Computed values

ZrIn2, (001) film, about 14 Å thick, with Al for the outermost In / DFT-PBEsol / near-Fermi-level density of states (DOS, window half-width ≈ 0.2 eV): 0.410 states/eV per atom
Ta5CdSe12 in P31m, widely separated impurity pair / r²SCAN+D3(BJ) (remark: doubtful: it includes the strain energy of another functional's geometry) / E(pair) − E(isolated defects): -0.231 eV
MgCd2Hg2Te5 in R3m, (11-20)-oriented surface, t_film = 6.9 Å / DFT-PBEsol / electron affinity: 3.90 eV
Ca2Zn7Al in P-4m2, substitutional La impurity at the Ca site (LaCa), on 1 of 8 sublattice sites / HISS / near-Fermi-level density of states (DOS, window half-width ≈ 0.4 eV): 0.357 states/eV per atom
lithium hydrogen selenide (LiHSe) in Cc / HISS / calculated largest Eg near the Fermi energy: 4.258 eV / calculated energy gap between occupied and unoccupied states: 4.258 eV
CoPt9Cu2 in P4/mmm, neutral Pt vacancy (site 4 of 4), 48-atom cell, from the pure elements / DFT-r2SCAN / E_form: 1.59 eV
cubic perovskite cesium cadmium chloride, neutral Cs self-interstitial (Cs_{i}), supercell size: 40 atoms, reference: pure elements / DFT-r2SCAN / E_form: 0.58 eV
alpha-tellurium dioxide in P41212, substitutional Ca impurity at the Te site (CaTe), on 1 of 8 sublattice sites / DFT-r2SCAN / substitutional energy: -3.82 eV
Ca4Zn3In in I4/mmm, (100)-oriented surface, t_film = 13.0 Å / DFT (LDA) (remark: doubtful: it includes the strain energy of another functional's geometry) / E_surf: 0.98 J/m²
NaLiSiH6 in P312, neutral Na-on-Si antisite defect (NaSi), supercell size: 72 atoms, reference: pure elements / vdW-DF-cx (remark: doubtful: it includes the strain energy of another functional's geometry) / E_form: 6.20 eV
CuGe2As3 in Imm2, (100)-oriented surface, t_film = 5.9 Å / PET-OMat-S (machine-learned potential) / E_surf: 0.52 J/m²
purple plague (AuAl2) in Fm-3m, Bi substituting for Al, 1 in 32 / DFT-PBEsol (remark: doubtful) / substitutional energy: 1.47 eV
MnGe4Se5 in I4 / DFT-PBEsol / net magnetic moment μ: 0.50 μ_B/atom
Mg2Ta2O7 in P-1 / DFT-HSE06 / calculated band gap: 5.50 eV
MgZr6N in P-1 / SOGGA / near-Fermi-level density of states (DOS, window half-width ≈ 0.4 eV): 0.988 states/eV per atom
Sc2HfNiCu2Al3 in Amm2, (010)-oriented surface, t_film = 12.0 Å / DFT-PBEsol / E_surf: 1.91 J/m²
Sc6WSi7 in C2/c, far pair / DFT-PBEsol (remark: doubtful: the average over energy may be far from the value at the Fermi level itself, and can even change the other way) / near-Fermi-level density of states (DOS, window half-width ≈ 0.4 eV): 0.495 states/eV per atom
PdNi3B2 in Fmm2, neutral Pd-on-Ni antisite defect (PdNi) (site 2 of 2), supercell size: 36 atoms, reference: pure elements / MACE-MPA-0 (machine-learned potential) / E_form: 0.50 eV
BaSrPd2Zn2 in P-3m1, substitutional In impurity at the Zn site (InZn), on 1 of 8 sublattice sites / DFT-r2SCAN / near-Fermi-level density of states (DOS, window half-width ≈ 0.4 eV): 0.420 states/eV per atom
Mo2P3As in Cm, (010)-oriented surface, t_film = 7.9 Å / BEEF-vdW / WF: 4.59 eV
Mg2SiO4 in Fd-3m, As substituting for O, 1 in 16 / DFT-r2SCAN / mean nearest-neighbor distance dNN of the dopant site: 2.154 Å / relative change in volume per atom: 9.465 %
Ti4InGa in C2/m, (110)-oriented surface, t_film = 11.4 Å / DFT-HSE06 / near-Fermi-level density of states (DOS, window half-width ≈ 0.2 eV): 0.548 states/eV per atom
Mg2Sc2Ag3Zn in P-4m2, neutral Sc vacancy, 32-atom cell, from the pure elements / DFT-HSE06 (remark: doubtful: it includes the strain energy of another functional's geometry) / E_form: 1.99 eV
CaCu4In8 in C2/m, neutral missing In atom (VIn) (site 1 of 4), 26-atom supercell / DFT-r2SCAN / average outward movement of the atoms coordinating the defect site: -0.041 Å / maximum change in position of a host atom: 0.324 Å